| Crystal | Space group | Theory | Calculated energy gap [eV] |
|---|---|---|---|
| trigonal MoS2Se2Sn | P3m1 | vdW-DF-cx | 0.00 |